formula & symmetry & case & functional & remark & result \\
\hline
BaGe3 & P63/mmc, hexagonal & geometry optimized at the r²SCAN level & r2SCAN + Boltzmann transport with a constant mean free path & this method missed its lab check; so anisotropic that a polycrystal's value can lie far from the mean & low-field Hall coefficient R_0 for H ∥ a at T = 295 K -2.26 ×10⁻¹⁰ m³/C; low-field ordinary R_H (295 K, H ∥ c) -26.6 ×10⁻¹⁰ m³/C; orientationally averaged weak-field ordinary Hall coefficient at 295 K -10.4 ×10⁻¹⁰ m³/C \\
single Ru adatom on the Ru_0.75Cr_0.25 surface alloy on Ru(0001) (alloyed in the top layer only) & - & - & transition-state theory on r2SCAN+rVV10 with PBEsol's prefactor & not checked against measurements; functionals disagree on its spin; the added element's arrangement is assumed & k_hop per path along the easiest direction (T = 25 °C) 1.5e+06 s⁻¹; k_hop per path along the easiest direction (T = 100 °C) 2.7e+07 s⁻¹; k_hop per path along the easiest direction (T = 250 °C) 7.3e+08 s⁻¹; k_hop per path along the easiest direction (T = 400 °C) 4.5e+09 s⁻¹ \\
α-cristobalite SiO2(101) surface with 4.9 NH2/nm² & - & band of the symmetric Si-C stretch of CH3 bonded to Si (mixed with the bend of NH bonded to two Si; one mode per cell) at the reacting site after the step N-H* + SiMe3(NMe2) → N-SiMe3* + HNMe2, supercell cross-section 1.6 nm² & r2SCAN+rVV10 & one of several forms of this termination; the product may have lower forms & mean bond distance of the stretching bonds 1.869 angstrom; Cartesian force constant of the bonded pair projected onto the bond axis 14.7 eV/Å² \\
the gas-phase reaction FeCl → Fe + Cl & - & - & a collision-limit estimate on PBE0-D3(BJ) & not checked against measurements; a ground state's spin is unsure & upper-limit estimate of log10(k_∞ / s⁻¹) at T = 200 °C -22.9; upper-limit estimate of log10(k_∞ / s⁻¹) at T = 300 °C -16.3; upper-limit estimate of log10(k_∞ / s⁻¹) at T = 400 °C -11.7 \\
the reaction MoH2(EtCp)2* → MoH2(cyclo[C(CHCH3)CHCHCHCH])(EtCp)* + H* on Mo(110) & - & - & harmonic transition-state theory on r2SCAN+rVV10//rev-vdW-DF2 & the same calculation in rev-vdW-DF2 missed its lab check on barriers; it probably has a faster way to split & log10 of the forward rate coefficient in s⁻¹ at 200 °C 10.7; log10 of the forward rate coefficient in s⁻¹ at 300 °C 11.1; log10 of the forward rate coefficient in s⁻¹ at 400 °C 11.3; log10 k_b (s⁻¹ per site, unit coverages) at 300 °C 2.7; log10 of the reactive sticking probability at 300 °C 0.0 \\
Al (aluminium) & Fm-3m, cubic & cleavage through a sheet of Mg on Al sites in the (111) plane, 3.63 Mg atoms/nm² (1 per 4 primitive surface cells), charge-neutral supercell, cleaved between atomic layers 2.30 Å apart & RPBE on rescaled r2SCAN geometries & not checked against measurements & relaxed work of separation W_sep (both surfaces combined) 1.355 J m-2 \\
InGaZnO4 (indium gallium zinc oxide) & P2/m, monoclinic & fluorine at an interstitial site neighboring a nitrogen-on-oxygen substitution, cation-ordered cell, minimum-energy defect configuration for every charge state & HSE & the pair may not be bound; the supercell may bias an open shell's anisotropy; its two charges lie on unlike sites or axes; not checked against measurements & CTL (-1/-2) referenced to the valence band edge, cell volume changed hydrostatically by -1.5% 2.530 eV; CTL (-1/-2) referenced to the valence band edge, cell volume changed hydrostatically by +1.5% 2.542 eV; (-1/-2) charge transition level above the VBM at -2% biaxial strain in the (001) plane 2.626 eV; (-1/-2) charge transition level above the VBM at +2% biaxial strain in the (001) plane 2.418 eV; defect level E(-1/-2) − E_v, uniaxially stressed along [100] to -1% strain 2.551 eV; defect level E(-1/-2) − E_v, uniaxially stressed along [100] to +1% strain 2.520 eV \\
WN (tungsten mononitride) & Pm-3m, cubic & F trapped at a vacancy of N & RPBE on rescaled r2SCAN geometries & not checked against measurements; the lowest interstitial has a host atom off its site, which may take a high barrier to reach; in the undisturbed crystal it would dissolve less, bind to vacancies much more strongly and perhaps move faster & log₁₀ c_v for 50% F trapping at 100 °C (c_v in vacancies per host atom) -44.5; log₁₀ c_v for 50% F trapping at 400 °C (c_v in vacancies per host atom) -24.5; log₁₀ c_v for 50% F trapping at 800 °C (c_v in vacancies per host atom) -15.3 \\
atomic P adsorbate/tetragonal WSi2(112) (Si-terminated) & - & - & rev-vdW-DF2 & the surface itself rearranges & q_Bader(ads) -1.05 e; work function change upon adsorption at one adsorbate per 1.24 nm² 0.02 eV; upper end of the adsorbate's harmonic vibrational spectrum 344 cm⁻¹ \\
gaseous WO2(OH)2 & - & name: dihydroxodioxotungsten & B2GP-PLYP-D3(BJ)//ωB97X-D3(BJ) & not checked against measurements & adiabatic IP 10.85 eV; electron affinity E(optimized neutral) − E(optimized anion) 0.88 eV; vertical electron detachment energy of the anion 2.20 eV \\
electron-induced heterolytic cleavage WF6 → WF5⁺ + F⁻ in the gas phase & - & - & CCSD(T)//ωB97X-D3(BJ) & not checked against measurements; some of this molecule's thresholds have a large triples correction & thermochemical onset at 0 K 10.78 eV \\
4H-SiC & P63mc & F on C's site, 4H polytype, charge +2, spin 1/2, on the quasi-cubic site of C, about Cs symmetry, nucleus: Si with 4 C at 1.87 to 1.89 Å, 3.08 Å from the atom with the most spin & PBEsol on HSE06 geometries & this charge is never the stable one; the isotropic part lacks core polarization & isotropic hyperfine interaction with the ²⁹Si nucleus -25.0 MHz; ²⁹Si anisotropic HFCC A_aniso (A∥ = A_iso + 2A_aniso) -0.55 MHz \\
HfZrO4 & Pc & interstitial N, an ordered alloy, in its lowest form at each charge & r²SCAN & not checked against measurements & algebraically smallest eigenvalue of P_ij, the elastic dipole tensor, in the -1 charge state with E_F at the valence-band edge (positive if the crystal expands) 3.4 eV; intermediate principal component of the defect elastic dipole in charge state -1, Fermi energy at the valence-band maximum, positive for a defect that expands the host 5.2 eV; highest elastic dipole principal value for the defect with charge -1, Fermi level at the top of the valence band (expansion positive) 12.0 eV \\
intermediate of the gas-phase silylation Pt(acac)2 + SiH4 → Pt(SiH3)(acac) + Hacac & - & singlet, whose only reacting bonds are the old Pt-O and the new Pt-Si; Hacac: acetylacetone (enol), acac: acetylacetonate & ωB97X-D3(BJ) & - & d(Pt–O) for the bond broken by the reaction 1.99 angstrom; platinum-oxygen bond order from Mayer analysis for the bond that the reaction breaks 0.92; d(H–Si) for the bond broken by the reaction 2.57 angstrom; hydrogen-silicon bond order from Mayer analysis for the bond that the reaction breaks 0.09; platinum–silicon distance for the bond that the reaction forms 2.30 angstrom; Pt–Si Mayer BO (bond made in the reaction) 1.01 \\
a free-standing (111) film of 5 cation layers cut from cubic P-43m ZrO2 & - & at +1.5% biaxial strain, bare, held to its symmetry & r2SCAN+rVV10 & not checked against measurements & parent-crystal energy at the film's strain, referenced to the bulk monoclinic P21/c phase at zero strain 101.1 meV per cation \\
Ir thermal ALD on Ir(211) with IrF6 as the precursor and H2O as the co-reactant & - & doses: 10 Pa for 2 s then 100 Pa for 10 s, with 5 s purges & a mean-field microkinetic model on optB88-vdW//rev-vdW-DF2 (worse than guessing on published processes) & this model missed its lab check; every site acts as a step edge in the model; saturation is unsure, as dense layers rebuild the surface; etching, with solid IrO2 favoured; that may be false, as this functional puts deposition too far uphill & net per-cycle Ir growth at 200 °C -0.33 atoms/nm²; net per-cycle Ir growth at 300 °C -6400 atoms/nm² \\
otherwise hydrogen-terminated Si(110) surface & - & band of the antisymmetric Si-H stretch of SiH3 bonded to Ge (2 modes per cell) at the reacting site after the step Si2H6(g) → SiH3* + SiH3* (at two bonded surface atoms (bare Ge and bare Ge)), supercell cross-section 1.3 nm² & r2SCAN+rVV10 & the product may have lower forms & intensity-weighted band centre (harmonic) 2206 cm⁻¹; Morse-corrected vibrational frequency 2129 cm⁻¹; harmonic wavenumber with deuterium substituted for hydrogen 1593 cm⁻¹ \\
non-crystalline In-Zn oxide of metal composition In:Zn = 1:2 & - & O atom (neighbours Zn at 1.92 Å (which has 4 O), In at 2.06 Å (4 O), In at 2.16 Å (6 O), Zn at 2.22 Å (5 O); 2.39 Å from the defect) at interstitial H (charge 0; as H on metal; nearest metals Zn at 1.7 Å, In at 2.0 Å, Zn at 2.3 Å, In at 2.8 Å and In at 2.9 Å) & LAK on r2SCAN geometries & a learned potential made the glass; the structure isn't a minimum in HSE06; this form is never the stable one in HSE06 & s-orbital spin population in the atom's PAW sphere 0.003 electrons; p-electron spin moment of the atom within its PAW sphere 0.102 electrons \\
Ag in place of one Ta atom 0.8 Å below the Si-terminated TaSi2(10-12) surface & - & - & BEEF-vdW on rescaled rev-vdW-DF2 geometries & the same calculation in rev-vdW-DF2 missed its lab check on pure metals & reaction energy ΔE for host + Ag(s) → Ag-substituted host + Ta(s) 1.90 eV; energy of segregation from the corresponding site 4.2 Å deep to this site (negative if favorable) -2.01 eV \\
hydroxylated monoclinic HfO2(-111) surface (2.3 terminal OH/nm², 2.3 bridging OH/nm²) & - & C atom (bonded to 3 H and N; one of 3 alike) of intact adsorbed Hf(NEtMe)4, θ = 0.76 nm⁻² & r2SCAN ΔSCF on r2SCAN+rVV10 geometries & its lab check passed, but had no case like this & E_B(C 1s) (adsorbate-free surface E_vac = 0, calibrated to one experimental line) 290.23 eV \\
the aqueous cleavage of the Ge-Ge bond of GeH(OH)2-GeH3 (a cluster model of germanium) by HF & - & 3 further explicit waters, etchant at 1 mol/L, associative path & ωB97M-V/C-PCM//B3LYP-D4 & this method missed its lab check & ΔG_RC relative to isolated reactants (T = 25 °C) 17.6 kJ/mol; Gibbs free energy of the first intermediate (adduct) relative to the separated reactants at 25 °C 58.8 kJ/mol; Gibbs free energy of TS2 (Ge–Ge bond cleavage) relative to the separated reactants at 25 °C 147.7 kJ/mol; second-intermediate free energy referenced to the free reactants (bond broken, entering group bonded to the centre, 25 °C) 141.9 kJ/mol; Gibbs free energy change from the separated reactants to the product complex at 25 °C -0.4 kJ/mol \\
CHCHC* dissociation into C2H2* and C* on the Ni/Si-terminated NiSi(111) surface & - & - & harmonic transition-state theory on rev-vdW-DF2 & this method missed its lab check on barriers; the surface itself rearranges; a much lower path may exist & log10 of the forward rate coefficient in s⁻¹ at 200 °C -5.3; log10 of the forward rate coefficient in s⁻¹ at 300 °C -2.1; log10 of the forward rate coefficient in s⁻¹ at 400 °C 0.2; log10 k_b (s⁻¹ per site, unit coverages) at 300 °C 0.2 \\
F atom loss from gas-phase TaF3Cl2⁻ to give TaF2Cl2⁻ & - & - & ωB97M-V//ωB97X-D3(BJ) & not checked against measurements & fragmentation energy at 0 K 5.68 eV \\
aqueous acid attack by H3O⁺ on cluster-modeled SiCN (Si(NH2)3-NHSi(CH3)3) with hydrolytic Si-N bond rupture & - & 3 additional explicit water molecules, 1 M etchant, associative mechanism & PBE0-D3(BJ)/SMD//B3LYP-D4 & this method missed its lab check & relative free energy ΔG of the adduct INT3 at 25 °C with the separated reactants as reference -87.9 kJ/mol; ΔG for forming the fourth intermediate, an adduct, from the isolated reactants at 25 °C -42.4 kJ/mol; Gibbs energy of the hydrogen-transfer transition state TS5 referenced to infinitely separated reactants at 25 °C -39.0 kJ/mol; Gibbs free energy at 25 °C of adduct intermediate Int5 referenced to the infinitely separated reactants -65.0 kJ/mol; Gibbs free energy change from the separated reactants to the product complex at 25 °C -119.7 kJ/mol \\